Computed values

* Rb₂PbBr₆ (Fm-3m): r2SCAN+rVV10 energy separation ΔE to the next valence band 0.00 eV
* C6H16GeI2P2 (P-1): r2SCAN+rVV10 energy separation ΔE to the next valence band 0.08 eV
* RbNaSeO₃ (P-3m1): r2SCAN energy separation ΔE to the next valence band 0.00 eV
* NaGaSiF₆ (P312): r2SCAN energy separation ΔE to the next valence band 1.95 eV
* C₄H₄CuIN₂S (P-1): r2SCAN+rVV10 energy separation ΔE to the next valence band 0.00 eV
* Cs₃Cu₃P₂ (R-3m): r2SCAN+rVV10 energy separation ΔE to the next valence band 0.19 eV
* ordered Cs₀.₅K₁.₅MgSn (Pm): r2SCAN energy separation ΔE to the next valence band 0.19 eV
* MgTe (magnesium telluride) (I4/m): r2SCAN+rVV10 energy separation ΔE to the next valence band 0.10 eV
* Fr₆BaF₈ (Fm-3m): r2SCAN energy separation ΔE to the next valence band 0.00 eV
* SrZrF₆ (strontium hexafluorozirconate) (Cmme): r2SCAN energy separation ΔE to the next valence band 0.00 eV
* CoAsP (P2₁): r2SCAN energy separation ΔE to the next valence band 0.40 eV
* NaErSe2 (R-3m): r2SCAN energy separation ΔE to the next valence band 0.00 eV
* 2H-AgInO2 (P63/mmc): r2SCAN energy separation ΔE to the next valence band 0.00 eV
* Na3YIn2O6 (C2/m): r2SCAN energy separation ΔE to the next valence band 0.00 eV
* MgSe (R-3m): r2SCAN+rVV10 energy separation ΔE to the next valence band 0.63 eV
* K2RaBr6 (P-1): r2SCAN+rVV10 energy separation ΔE to the next valence band 0.09 eV
* (C₂H₅N₄)(NO₃) (Cc): r2SCAN+rVV10 energy separation ΔE to the next valence band 0.00 eV
* CsBe₂InF₈ (C2/m): r2SCAN energy separation ΔE to the next valence band 0.00 eV
* sorensenite (Na₄Be₂SnSi₆O₁₈·2H₂O): r2SCAN energy separation ΔE to the next valence band 0.02 eV
* Pa₂O₂SeS₂ (R-3m): r2SCAN+rVV10 energy separation ΔE to the next valence band 0.00 eV
* Tl3PmSe3 (P21/m): r2SCAN+rVV10 energy separation ΔE to the next valence band 0.16 eV
* Cu₂MoTe₄ (I-42m): r2SCAN+rVV10 energy separation ΔE to the next valence band 0.00 eV
* C₁₂H₂₂N₂O₂S₂ (P-1): r2SCAN+rVV10 energy separation ΔE to the next valence band 0.12 eV
* ordered Cs₂AgAs₀.₅P₀.₅ (Amm2): r2SCAN+rVV10 energy separation ΔE to the next valence band 0.48 eV